First-principles data

Q: What does GGA-PBEsol give for TaNb3C4 in C2/m?
A: The formation energy is -0.7 eV/atom.

Q: What does GGA-PBEsol give for manganous sulfide (MnS) in P63/mmc, hexagonal (-3.6% uniaxial strain along [0001])?
A: The mean Fermi velocity is 2.595 10⁵ m/s and the largest spin moment on one atom is 3.707 μB.
When unstrained MnS (α, Fm-3m) is measured, the ordered moment is 5 μB (for Mn, 4.2 K).

Q: What does PW91 give for Pb3HfTi2O9 in Pmm2, orthorhombic?
A: The computed band gap is 2.2 eV.

Task: estimate the PBE+U result for Sr4Ni2O7 in Cmce, orthorhombic.
Answer: volume 14 Å³/atom

Task: estimate the LDA result for barium monoselenide (BaSe) in Fm-3m, cubic (on the lattice of SrSe).
Answer: mean electronic relative permittivity 6.612, long-wavelength refractive index (mean over directions) 2.571 and birefringence (extraordinary less ordinary index) 0.000
Experiment gives unstrained BaSe (cubic, Fm-3m) a refractive index of 2.268 (at 589 nm, 298 K). Experiment gives unstrained BaSe (rock-salt, Fm-3m) an electronic permittivity of 4.9.

Task: estimate the rVV10 result for ScBN2 in P-3m1 (remark: without LO-TO splitting).
Answer: highest zone-center phonon frequency 887 cm-1

Q: What does PET-OMAD-S (machine-learned potential) give for Zn4SSe2Te in P3m1?
A: The shear modulus (Hill average) is 26.33 GPa, the Young's modulus (Hill average) is 68.94 GPa, the elastic constant C11 is 97.38 GPa, the elastic constant C12 is 45.23 GPa, the elastic constant C13 is 34.99 GPa and the elastic constant C33 is 116.5 GPa.

Task: estimate the PW91 result for CsTlGe2Cl6 in P4/mmm, tetragonal.
Answer: hole mass (harmonic mean over directions) 0.063 m_e

Task: estimate the GGA-PBE result for GaAlPSb in P3m1, trigonal.
Answer: shear modulus (Hill average) 36.16 GPa, Young's modulus (Hill average) 90.37 GPa, elastic constant C11 114.5 GPa, elastic constant C12 38.10 GPa and elastic constant C13 26.22 GPa

Q: What does PET-OMat-S (machine-learned potential) give for Li16Nb2N8O in R-3 (-1.5% biaxial strain in the (11-20) plane)?
A: The volume is 10 Å³/atom.

Task: estimate the GGA-PBEsol result for PbOsPAs in P3m1.
Answer: density of states within about 0.2 eV of the Fermi level 0.624 states/eV per atom and mean Fermi velocity 4.665 10⁵ m/s

Q: What does r²SCAN give for Ca2FeCoO5 in Cc, monoclinic?
A: The largest spin moment on one atom is 3.900 μB.